{"compound": "K₃BAs₂", "space_group": "C2/c", "method": "rev-vdW-DF2", "formation energy [eV/atom]": -0.4}
{"compound": "Sr₂CaO₃", "space_group": "Fddd", "method": "r2SCAN", "formation energy [eV/atom]": -3.0}
{"compound": "Sn₂Te₃", "space_group": "R-3m", "method": "HSE06+D3", "formation energy [eV/atom]": -0.2}
{"compound": "CaIn₂P₂", "space_group": "P6₃/mmc", "method": "r2SCAN+rVV10", "formation energy [eV/atom]": -0.8}
{"compound": "HgBeSe₂", "space_group": "I-42d", "method": "r2SCAN", "formation energy [eV/atom]": -0.6}
{"compound": "CdCN₂", "space_group": "R-3m", "method": "r2SCAN", "formation energy [eV/atom]": 0.0}
{"compound": "CuGa3As2Te2", "space_group": "P-4m2", "method": "HSE06", "formation energy [eV/atom]": -0.4}
{"compound": "La₅Te₄Br", "space_group": "R-3m", "method": "r2SCAN+rVV10", "formation energy [eV/atom]": -1.8}
{"compound": "Y2TiO5", "space_group": "Pnma", "method": "r2SCAN", "formation energy [eV/atom]": -3.6}
{"compound": "Y₆Te₂S", "space_group": "P2₁/c", "method": "r2SCAN", "formation energy [eV/atom]": -1.2}
{"compound": "SrSn₂O₃", "space_group": "P2₁/c", "method": "r2SCAN", "formation energy [eV/atom]": -2.0}
{"compound": "ScNiH₄", "space_group": "Cmc2₁", "method": "r2SCAN", "formation energy [eV/atom]": -0.4}